DFT results

Experiment gives NiFe (P4/mmm) a = 2.533, c = 3.582 Å (tetrataenite, X-ray diffraction). Experiment gives NiFe (tetrataenite, P4/mmm) a density of 8.28 g/cm³. Within PBEsol, tetrataenite (NiFe) is found to have a unit-cell parameter a of 2.473 Å, a length of lattice vector c of 3.523 Å, a calculated density of 8.828 g cm⁻³, a mean nearest-neighbour (NN) spacing of 2.473 Å and a shortest nearest-neighbor distance of 2.473 Å.
Within r²SCAN, Ti₂WMoSi₄ (space group No. 25) is found to have a unit-cell parameter a of 3.120 Å, a unit-cell parameter b of 7.849 Å, a length of lattice vector c of 4.779 Å, a calculated density of 6.921 g cm⁻³, a mean nearest-neighbour (NN) spacing of 2.570 Å and a Mo–neighbour distance averaged over the 12 closest atoms of 2.764 Å.